Calculated properties

Formula & Symmetry & Case & Functional & Remark & Energy of formation [eV per atom] \\
\hline
Ba2CaRuO6 & Fm-3m & - & HSE06 hybrid DFT & not the ground state & -2.16 \\
Hf2TaWSi2 & Pmn21 & - & MACE-MPA-0 (machine-learned potential) & - & -0.68 \\
ZrMoWO8 & P3m1 & - & rev-vdW-DF2 & - & -2.56 \\
Sc2Te3 & C2/m & - & r2SCAN meta-GGA & - & -1.46 \\
RuCo7Ni4 & P3m1 & - & MACE-MPA-0 (machine-learned potential) & - & 0.06 \\
YIr4Ga6 & I-42m & - & DFT (PBEsol) & - & -0.50 \\
YScTi2O7 & C2 & - & BEEF-vdW & doubtful: it includes the strain energy of another functional's geometry & -3.38 \\
AlPS4 & C2/m & sheet, 1-layer & rVV10 & - & -0.61 \\
Ag3In & P6_3/mmc & - & r²SCAN+D3(BJ)+SOC & - & -0.06 \\
Ba2NH & P-3m1 & - & WC & doubtful: it includes the strain energy of another functional's geometry & -0.57 \\
Hf3Pt2NiAl3 & P-62m & - & PET-OMat-S (machine-learned potential) & - & -0.91 \\
Sc3RhCu2 & P-3m1 & - & DFT (PBEsol) & - & -0.51 \\